First-principles data

When Zn$_{3}$STe$_{2}$ (space group P3m1) (+1% axial strain in the [1$\bar{1}$00] direction) is calculated with HSEsol, the calculated lowest direct bandgap is 1.062 eV.
We ran GGA-PBEsol on Li2SiS3 (space group Cmc21) and found that its calculated lowest direct bandgap is 3.161 eV.
When Rb$_{2}$SiF$_{6}$ (space group Fm$\bar{3}$m) (in the unit cell of Cs$_{2}$SiF$_{6}$) is calculated with PBE0@PBE, the calculated lowest direct bandgap is 9.623 eV.
We ran PBEsol+U+D3(BJ) on KAu2AsO4 (space group I222) and found that its calculated lowest direct bandgap is 1.150 eV.